Computed values

tetragonal thallium metaphosphate in P-42_1c, no. 114, under uniaxial strain of +1% in the [001] direction by GGA-PBEsol -> orientationally averaged effective hole mass (harmonic average) 1.270 m_e, energy difference ΔE with respect to the unstrained lattice 0.015 meV/atom, uniaxial stress (tension positive) 0.191 GPa
Al3Ta3N8 in P-6 by DFT-LDA (remark: doubtful) -> orientationally averaged effective hole mass (harmonic average) 1.389 m_e
orthorhombic AlBN2 in Amm2, no. 38, pressurized to 3 GPa by rev-vdW-DF2 -> orientationally averaged effective hole mass (harmonic average) 1.087 m_e
orthorhombic lithium metasilicate in Cmc2_1, no. 36 by r2SCAN meta-GGA -> orientationally averaged effective hole mass (harmonic average) 2.311 m_e
orthorhombic Ca3ZnF8 in Cmmm, no. 65 by AM05 (remark: doubtful) -> orientationally averaged effective hole mass (harmonic average) 4.118 m_e
Hf2SnGeO8 in Cmmm by GGA-PBEsol -> orientationally averaged effective hole mass (harmonic average) 1.721 m_e
monoclinic ordered Sn1.5Ge0.5SiN4 in Pm, no. 6, under uniaxial strain of +2% in the [001] direction by GGA-PBE (remark: doubtful) -> orientationally averaged effective hole mass (harmonic average) 2.070 m_e
rhombohedral ordered Ga1.5Al0.5O3 in R3, no. 146, -1.5% biaxial strain parallel to (0001) by DFT-LDA -> orientationally averaged effective hole mass (harmonic average) 1.369 m_e
iridarsenite (iridium diarsenide) in P2_1/c, no. 14 by DFT-LDA -> orientationally averaged effective hole mass (harmonic average) 0.503 m_e
monoclinic InGaO3 in C2/m, no. 12, pressurized to 2.5 GPa by GGA-PBE (remark: doubtful) -> orientationally averaged effective hole mass (harmonic average) 1.963 m_e
orthorhombic barium metaplumbate in Imma, no. 74, under uniaxial strain of -0.5% in the [100] direction by GGA-PBE (remark: doubtful: the gap is so narrow that the bands may be inverted) -> orientationally averaged effective hole mass (harmonic average) 1.713 m_e
AuCl, sheet, -1% biaxial strain in its plane by GGA-PBE (remark: doubtful) -> orientationally averaged effective hole mass (harmonic average) 0.576 m_e
rhombohedral Rb3AuO2 in R-3c, no. 167 by GGA-PBE (remark: doubtful) -> orientationally averaged effective hole mass (harmonic average) 4.707 m_e
triclinic SbAsV2O8 in P1, no. 1 by GGA-PBEsol (remark: doubtful) -> orientationally averaged effective hole mass (harmonic average) 1.512 m_e
monoclinic ordered WS0.25Se1.5Te0.25 in Cm, no. 8, -1.5% biaxial strain parallel to (100) by optB88-vdW -> orientationally averaged effective hole mass (harmonic average) 1.021 m_e
trigonal TiGeSi2O8 in P3m1, no. 156 by GGA-PBEsol -> orientationally averaged effective hole mass (harmonic average) 1.912 m_e
monoclinic ordered Sn0.25Si0.75O2 in C2/m, no. 12 by LDA (VWN) -> orientationally averaged effective hole mass (harmonic average) 1.321 m_e
ordered HfPtSe1.5S2.5, sheet, strained +3% along both in-plane axes by GGA-PBEsol -> orientationally averaged effective hole mass (harmonic average) 1.274 m_e, average in-plane stress σ2D (+ tensile, − compressive) 2.193 N/m
rhombohedral HfSSe in R3m, no. 160 by DFT-LDA (remark: doubtful: the gap is so narrow that the bands may be inverted) -> orientationally averaged effective hole mass (harmonic average) 0.293 m_e
rhombohedral ZnMn3O7 in R-3, no. 148, +2% biaxial strain parallel to (0001) by GGA-PBEsol (remark: doubtful) -> orientationally averaged effective hole mass (harmonic average) 4.708 m_e
tetragonal ordered Mg0.5Zn0.5O in P4/mmm, no. 123 by LDA (VWN) -> orientationally averaged effective hole mass (harmonic average) 0.733 m_e
rhombohedral Pb4Sb2S5Te2 in R-3m, no. 166, under uniaxial strain of -2.4% in the [1-100] direction by r²SCAN+rVV10 -> orientationally averaged effective hole mass (harmonic average) 0.134 m_e, energy difference ΔE with respect to the unstrained lattice 3.327 meV/atom, uniaxial stress (tension positive) -1.591 GPa
monoclinic LaPb2TaO6 in C2/m, no. 12, +2.4% biaxial strain parallel to (001) by r2SCAN meta-GGA -> orientationally averaged effective hole mass (harmonic average) 0.831 m_e, half-trace of the in-plane stress tensor (compression negative) 2.986 GPa
trigonal HfSnS4 in P3m1, no. 156, -1% biaxial strain parallel to (0001) by PBE+D3(BJ) (remark: doubtful) -> orientationally averaged effective hole mass (harmonic average) 0.398 m_e